CaLaSn (P4/nmm, no. 129) / DFT (r2SCAN) / calculated VBM–CBM gap: 0.0 eV
Ni12Al3Sn (P4/mmm) / DFT (r2SCAN) / mean atomic volume: 11 Å³/atom